Computed values

| Compound | Symmetry | System | Method | Strain perpendicular to the (0001) plane [%] |
|---|---|---|---|---|
| Mg6S3Te2Se | P31m | -0.5% biaxial strain in the (0001) plane | PBE | 0.444 |